Calculated properties

amorphous InGaZnO4 of low density (4.75 g/cm³), In atom (bonded to 5 O; 3.89 Å from the defect) at an O vacancy holding one H (charge -1; as H on metal; the missing O was bonded to 1 In and 3 Zn; nearest metals Zn at 1.7 Å, In at 2.0 Å, Zn at 2.3 Å, Zn at 3.1 Å and Zn at 3.2 Å); LAK on r2SCAN geometries (remark: such values missed their lab check, which had only other elements; a learned potential made the glass; it may ionize in a larger cell; metals trap two of the electrons, and in HSE06 such forms are almost never as stable as charge +1); ¹¹⁵In NMR quadrupolar coupling parameter C_Q -105 MHz